Computed values

MoWFe8 (Cmmm)
functional: DFT (r2SCAN)
mean separation ⟨d⟩ between tungsten and its 14 closest neighbors: 2.726 Å